Bi2Te2Se in P2/m was studied in optB88-vdW, where its volume equals 33.7 Å³ per atom.

Within MACE-MPA-0 (machine-learned potential), Fe$_{4}$HfMnO$_{8}$ in F$\bar{4}$3m (remark: not the ground state) is found to have a volume of 12.1 Å³ per atom.

Within GGA-PBEsol, Nb$_{12}$Al$_{2}$GaSn in Fm$\bar{3}$ is found to have a formation energy of -0.20 eV per atom.

YNbSe$_{4}$ in P2/m was studied in PBE+D3(BJ), where its density of states within about 0.2 eV of the Fermi level equals 0.182 states/eV per atom.

Within r²SCAN, a neutral vacancy on the phosphorus sublattice ($\mathrm{V_{P}}$) (site 2 of 2) in Ga$_{4}$P$_{3}$As in Amm2 (32-atom host supercell) is found to have a mean outward shift of the defect site's first shell of neighbours of -0.116 Å and a largest shift of a host atom of 0.451 Å.

Within r²SCAN, a 2D sheet of CdGeBr$_{6}$ is found to have an ionization energy of 7.27 eV.

A neutral vacancy on the germanium sublattice ($\mathrm{V_{Ge}}$) (site 6 of 6) in Ge$_{6}$Si in C2/m (56-atom host supercell) was studied in GGA-PBE, where its mean outward shift of the defect site's first shell of neighbours equals -0.291 Å and its largest shift of a host atom equals 0.325 Å.

A (100) film of TaAs (about 9 Å thick, with Ge for the outermost As) was studied in GGA-PBE, where its work function equals 4.63 eV.

ZrWN$_{2}$O$_{2}$ in Pc was studied in HSE06@PBE, where its computed band gap equals 1.95 eV.

Within GGA-PBE, the (001) surface of MgPb in C2/m (10.7 Å film) is found to have a work function of 3.83 eV.

Within r²SCAN, La$_{2}$Ni$_{2}$I (11$\bar{2}$0) in P$\bar{6}$m2 (6.1 Å thick film) is found to have a density of states within about 0.2 eV of the Fermi level of 0.985 states/eV per atom.

Within GGA-PBEsol, L21 Ni$_{2}$MnSn (110) (6.3 Å thick film) is found to have a surface energy of 1.51 J/m².